{"formula": "SnGe4Si7", "sg": "P3m1", "case": "neutral Sn-on-Si antisite (site 5 of 7), 36-atom cell, from the pure elements", "xc": "PBEsol", "energy of formation [eV]": 0.21}
{"formula": "Bi2MgTe4", "sg": "R-3m", "case": "neutral antisite tellurium on the bismuth sublattice, 28-atom simulation cell, with respect to the elemental phases", "xc": "rVV10", "energy of formation [eV]": 1.30}
{"formula": "CoRu5MoW", "sg": "Amm2", "case": "neutral antisite tungsten on the cobalt sublattice, 32-atom simulation cell, with respect to the elemental phases", "xc": "r²SCAN", "energy of formation [eV]": 0.70}
{"formula": "Ga5InP5As", "sg": "Cm", "case": "neutral antisite phosphorus on the gallium sublattice (site 2 of 5), 36-atom simulation cell, with respect to the elemental phases", "xc": "HSE06", "remark": "doubtful: it includes the strain energy of another functional's geometry", "energy of formation [eV]": 2.73}
{"formula": "ZrHf4Se6Te4", "sg": "P3m1", "case": "neutral interstitial selenium, 45-atom simulation cell, with respect to the elemental phases", "xc": "r²SCAN+D3(BJ)-ATM", "remark": "doubtful: it includes the strain energy of another functional's geometry", "energy of formation [eV]": 1.50}
{"formula": "Na8Cu5O10", "sg": "Cm", "case": "neutral Na vacancy (site 4 of 5), 46-atom cell, from the pure elements", "xc": "r²SCAN", "energy of formation [eV]": 1.81}
{"formula": "ZnTe", "sg": "P-3m1", "case": "neutral interstitial hydrogen, 36-atom host supercell, Zn-rich regime", "xc": "TM", "remark": "doubtful: it includes the strain energy of another functional's geometry", "energy of formation [eV]": 2.11}
{"formula": "ZrTa3Nb4", "sg": "P4/mmm", "case": "neutral Ta vacancy (site 2 of 3), 32-atom cell, from the pure elements", "xc": "rev-vdW-DF2", "remark": "doubtful: it includes the strain energy of another functional's geometry", "energy of formation [eV]": 2.67}
{"formula": "Ag2LaSrGe2", "sg": "P-3m1", "case": "neutral silver monovacancy, 24-atom simulation cell, with respect to the elemental phases", "xc": "HSE06", "remark": "doubtful: it includes the strain energy of another functional's geometry", "energy of formation [eV]": 1.15}
{"formula": "AgAu6V", "sg": "P4/mmm", "case": "neutral antisite gold on the vanadium sublattice, 32-atom simulation cell, with respect to the elemental phases", "xc": "MACE-MPA-0 (machine-learned potential)", "energy of formation [eV]": -0.36}
{"formula": "Mo3TaS7Te", "sg": "P3m1", "case": "neutral sulfur monovacancy (site 1 of 7), 36-atom simulation cell, with respect to the elemental phases", "xc": "rVV10", "energy of formation [eV]": 3.16}
{"formula": "ScBiS2", "sg": "P1", "case": "neutral S vacancy (site 2 of 4), 32-atom cell, from the pure elements", "xc": "LDA", "remark": "doubtful: it includes the strain energy of another functional's geometry", "energy of formation [eV]": 2.43}
{"formula": "Au6HfMg5", "sg": "P-1", "case": "neutral magnesium monovacancy (site 3 of 3), 24-atom simulation cell, with respect to the elemental phases", "xc": "PBEsol", "energy of formation [eV]": 1.91}
{"formula": "SrLi2Se2", "sg": "P-3m1", "case": "neutral selenium monovacancy, 30-atom simulation cell, with respect to the elemental phases", "xc": "vdW-DF2", "remark": "doubtful: it includes the strain energy of another functional's geometry", "energy of formation [eV]": 5.22}
{"formula": "VMoPt14", "sg": "P4/mmm", "case": "neutral V-on-Pt antisite (site 5 of 5), 32-atom cell, from the pure elements", "xc": "PBEsol", "energy of formation [eV]": -1.29}
{"formula": "Al4GaN5", "sg": "Cm", "case": "neutral antisite nitrogen on the aluminum sublattice (site 1 of 4), 50-atom simulation cell, with respect to the elemental phases", "xc": "r²SCAN", "energy of formation [eV]": 10.47}
{"formula": "Cu3Ag2Pd4", "sg": "C2/m", "case": "neutral interstitial hydrogen, 36-atom simulation cell, with respect to the elemental phases", "xc": "PBEsol", "energy of formation [eV]": -0.34}
{"formula": "VTi2CN2", "sg": "I4/mmm", "case": "neutral antisite nitrogen on the carbon sublattice, 30-atom simulation cell, with respect to the elemental phases", "xc": "r²SCAN+rVV10", "energy of formation [eV]": -1.50}
{"formula": "BiAgBa", "sg": "P-6m2", "case": "neutral interstitial krypton, 24-atom simulation cell, with respect to the elemental phases", "xc": "HSE06", "remark": "doubtful: it includes the strain energy of another functional's geometry", "energy of formation [eV]": 2.59}
{"formula": "Bi4SnCa2", "sg": "I4/mmm", "case": "neutral calcium monovacancy, 28-atom simulation cell, with respect to the elemental phases", "xc": "LDA", "remark": "doubtful: it includes the strain energy of another functional's geometry", "energy of formation [eV]": 2.72}
{"formula": "Sn4Pt3", "sg": "R-3m", "case": "neutral tin monovacancy (7-fold site), 28-atom host supercell, Sn-rich regime", "xc": "PET-MAD-S 1.6 (machine-learned potential)", "energy of formation [eV]": 1.21}
{"formula": "GaPd7Ca2P3", "sg": "I-4m2", "case": "neutral antisite calcium on the palladium sublattice (site 3 of 4), 26-atom simulation cell, with respect to the elemental phases", "xc": "r²SCAN", "energy of formation [eV]": 0.49}
{"formula": "Cs2PSe5", "sg": "P-1", "case": "neutral Se vacancy (site 5 of 5), 32-atom cell, from the pure elements", "xc": "PET-OMAD-S (machine-learned potential)", "energy of formation [eV]": 0.31}
{"formula": "Al3AgTi", "sg": "R3m", "case": "neutral antisite titanium on the aluminum sublattice (next to 9 Al and 3 Ti), 35-atom simulation cell, with respect to the elemental phases", "xc": "PBEsol", "energy of formation [eV]": -0.42}
{"formula": "CrTi4CN4", "sg": "R-3m", "case": "neutral nitrogen monovacancy (next to 3 Cr and 3 Ti), 40-atom simulation cell, with respect to the elemental phases", "xc": "r²SCAN+rVV10", "energy of formation [eV]": 2.78}
{"formula": "Lu3Y2LaO9", "sg": "Cm", "case": "neutral oxygen monovacancy (next to 2 La and 2 Lu), 30-atom simulation cell, with respect to the elemental phases", "xc": "HSE06", "energy of formation [eV]": 6.63}
{"formula": "Bi3Se3O", "sg": "P6_3/m", "case": "neutral bismuth monovacancy, 28-atom simulation cell, with respect to the elemental phases", "xc": "PBEsol", "remark": "doubtful", "energy of formation [eV]": 0.23}
{"formula": "Mg6ZnGa", "sg": "Amm2", "case": "neutral Zn vacancy, 32-atom cell, from the pure elements", "xc": "PBEsol", "energy of formation [eV]": 0.82}
{"formula": "Al2V5C3", "sg": "R-3m", "case": "neutral vanadium monovacancy (site 3 of 3), 40-atom simulation cell, with respect to the elemental phases", "xc": "HSE06", "remark": "doubtful: it includes the strain energy of another functional's geometry", "energy of formation [eV]": 3.44}
{"formula": "Zn6InGa8", "sg": "R-3", "case": "neutral Zn vacancy, 30-atom cell, from the pure elements", "xc": "PBEsol", "energy of formation [eV]": 0.28}
{"formula": "Ti2FeCoSb2", "sg": "R3m", "case": "neutral Sb vacancy (next to 1 Co and 3 Fe), 24-atom cell, from the pure elements", "xc": "GAM", "remark": "doubtful: it includes the strain energy of another functional's geometry", "energy of formation [eV]": 3.89}
{"formula": "RhPd2In4", "sg": "I4/mmm", "case": "neutral C interstitial, 28-atom cell, from the pure elements", "xc": "LDA", "remark": "doubtful: it includes the strain energy of another functional's geometry", "energy of formation [eV]": 4.19}